We ran VASP (PBE) and PyCCE on the NV⁻ center in diamond with Ge at the cap site and 0.8% ¹³C under (+2, +2, +2)% strain and found that its contact coupling a of ¹³C at C1 is 91.6 MHz, its nuclear memories per centre is 0.232 and its Ramsey time T2* is 3.13 µs.
We ran VASP (PBE) and PyCCE on NV⁻ in 3C-SiC at (+1, +1, 0)% strain, 2.4% ¹³C and 3.5% ²⁹Si and found that its contact coupling a of ¹³C at C1 is 38.2 MHz, its nuclear memories per centre is 0.597 and its Ramsey time T2* is 1.96 µs.
We ran VASP (PBE) and PyCCE on the negatively charged NV center with three back tin atoms in cubic SiC strained by (−2%, −2%, −2%) at ¹³C and ²⁹Si abundances of 3.32% and 0.5% and found that its contact coupling a of ¹³C at C1 is 81.6 MHz, its nuclear memories per centre is 0.398 and its Ramsey time T2* is 2.54 µs.